{"compound": "vacant O site near the boundary between non-crystalline SiO2 and non-crystalline InGaZnO4", "system": "0.8 Å into the amorphous InGaZnO4 from interface 1, total charge +2, reaction: among the atoms of H in the O vacancy + H on a nearby anion, a step that breaks Zn-O, Zn-O, O-H and Si-H and forms Ga-O, Zn-O, Zn-O, O-H and Si-H", "method": "HSE06", "remark": "one path at one site in one model; a more direct path may be much lower; may include a change elsewhere in the stack; only one step of a longer route, starting from an intermediate; not checked against measurements", "reverse activation energy [eV]": 0.95}
{"compound": "Si0.5Ge0.5(100)-(2×1), with one H on each dimer atom", "system": "etch step (*Si)GeF3 + HF(g) → *SiH + GeF4(g) (HF breaking the last Ge-Si back bond; once the site has reacted with 2 HF), at the Ge that starts bonded to F at 1.73, F at 1.75, F at 1.75 and Si at 2.39 Å, whose 2.39 Å bond breaks, 1.22 nm² cell", "method": "HSE06-D3(BJ)//r2SCAN+rVV10 with a ωB97M-V cluster correction", "remark": "r2SCAN+rVV10 missed its lab check on barriers; may include the relief of strain in an etched pit; one random arrangement of the alloy", "E_a,rev (from adsorbed products) [eV]": 2.15}